According to r2SCAN+rVV10, a 3-layer stack of GaS in AbbA BccB CbbC stacking (sites lettered from the bottom, anions in capitals) (remark: not checked against measurements) has a site-averaged electrostatic potential difference φ_2 − φ_1 (layers indexed bottom to top) of -4.2 mV, a net electron transfer from layer 1 to the overlying layer 2 of 0.50 ×10¹² cm⁻², a site-averaged electrostatic potential difference φ_3 − φ_2 (layers indexed bottom to top) of -5.9 mV and a net electron transfer from layer 2 to the overlying layer 3 of 0.02 ×10¹² cm⁻².